First-principles data

cubic Y2O3 (Ia-3), Sb on Y's site, on the Y site with 6 O neighbours at a mean 2.28 Å, net spin 0 μB at charge 0 and 1 μB at charge -1, in a metastable form at charge -1
functional: DD-r2SCAN
remark: one charge is never the lowest (negative U); such values missed their lab check
vertical photoionization energy for electron emission from charge state -1: 3.30 eV

wurtzite AlN (P63mc), W on Al's site, net spin 4 μB at charge -1 and 5 μB at charge -2
functional: DD-r2SCAN
remark: such values missed their lab check
vertical photoionization energy for electron emission from charge state -2: 2.05 eV
vertical emission energy for radiative capture of a hole by the defect in charge state -2: 4.59 eV

monoclinic HfO2 (P21/c), Sr on Hf's site next to a vacancy of O, on the O site with 3 Hf neighbours at a mean 2.08 Å, net spin 0 μB at charge +2 and 1 μB at charge +1, in a metastable form at charge +2
functional: HISS
remark: may be a broken-symmetry spin state; one charge is never the lowest (negative U); the host also self-traps holes; such values missed their lab check
vertical optical ionization energy, hole to the valence band, initial charge state +2: 2.40 eV

B1 MgO, Fe incorporated on the Mg sublattice (Fe(Mg)), spin state with total moment 4 μB for defect charge 0 and 3 μB for defect charge -1
functional: r2SCAN
remark: such energies were too low in their lab check
vertical photoionization energy for electron emission from charge state -1: 1.83 eV
vertical emission energy for radiative capture of a hole by the defect in charge state -1: 3.86 eV

quartz (SiO2) (P3221), Tc incorporated on the Si sublattice (Tc(Si)), total magnetic moment 3 μB for q = -2 and 4 μB for q = -3, metastable configuration at q = -2
functional: HSE06
remark: an unsure charge correction; such energies were too low in their lab check
vertical photoionization energy for electron emission from charge state -3: 1.97 eV
vertical emission energy for radiative capture of a hole by the defect in charge state -3: 5.85 eV

3C-GaP, Nb incorporated on the Ga sublattice (Nb(Ga)), spin state with total moment 2 μB for defect charge 0 and 1 μB for defect charge -1
functional: HSE06
remark: the spin is unsure; such energies were too low in their lab check
vertical photoionization energy for electron emission from charge state -1: 0.19 eV
vertical emission energy for radiative capture of a hole by the defect in charge state -1: 2.06 eV
vertical optical ionization energy, hole to the valence band, initial charge state 0: 2.23 eV

monoclinic Ga2O3, Cd incorporated on the Ga sublattice (Cd(Ga)), Ga site in a shell of 6 O, mean radius 2.00 Å, charge states +1 and 0 with net moments of 2 μB and 1 μB respectively
functional: r2SCAN
remark: the host also self-traps holes; such energies were too low in their lab check
vertical optical ionization energy, hole to the valence band, initial charge state +1: 0.56 eV

4H-SiC, H–P complex (H(i)–P(C)), C site with quasi-cubic stacking, spin magnetic moments of 0 μB in the +2 charge state and 1 μB in the +1 charge state, with the +1 state in a metastable atomic configuration
functional: r2SCAN
remark: one charge is never the lowest (negative U); it has rearranged away from the named sites; the pair isn't bound at some charges; such energies were too low in their lab check
vertical photoionization energy for electron emission from charge state +1: 0.78 eV
vertical emission energy for radiative capture of a hole by the defect in charge state +1: 1.83 eV

bixbyite In2O3 (Ia-3), Na on In's site, on the In site with 6 O neighbours at a mean 2.18 Å, net spin 1 μB at charge -1 and 0 μB at charge -2
functional: HSE06
remark: one charge is never the lowest (negative U); the host also self-traps holes; such energies were too low in their lab check
vertical optical ionization energy, hole to the valence band, initial charge state -1: 2.32 eV

monoclinic ZrO2 (P21/c), Ag on Zr's site, net spin 1 μB at charge +2 and 0 μB at charge +1, in a metastable form at charge +1
functional: HSE06
remark: the same atoms are lower as another defect; the host also self-traps holes; such energies were too low in their lab check
vertical optical ionization energy, hole to the valence band, initial charge state +2: 1.50 eV

rutile (TiO2), Fe incorporated on the Ti sublattice (Fe(Ti)), spin state with total moment 5 μB for defect charge -1 and 4 μB for defect charge -2
functional: DD-r2SCAN
remark: depends on the cell's size; such values missed their lab check
vertical photoionization energy for electron emission from charge state -2: 1.53 eV